Simulation summary

- AgBC4PN3 in R3m: PBEsol static dielectric constant κ 3.3
- ZrGeO4 (zirconium germanate) in I41/amd: PBEsol m_e* 0.57 m_e